Calculated properties

Compound	Symmetry	System	Method	Remark	Site spin magnetisation (Voronoi-cell integration) [electrons]
diamond cubic Si	Fd3̄m, cubic	F–Sn defect pair (Fᵢ–Sn_Si), charge 0, spin 1/2, about Cs symmetry, nucleus: F with 1 Si at 1.66 Å and 1 Sn at 2.20 Å, part of the defect, 2.2 Å from the atom with the most spin	r²SCAN on HSE06 geometries	this charge is never the stable one; probably depends on the cell's size	0.021
4H-SiC	P63mc	Si on C's site next to a vacancy of C, 4H polytype, charge +1, spin 1/2, on the quasi-cubic site of C and the quasi-cubic site of C, about C1 symmetry, nucleus: Si with 3 C at 1.87 to 1.92 Å and 1 Si at 2.56 Å, 3.3 Å from the atom with the most spin	PBEsol on HSE06 geometries	-	0.062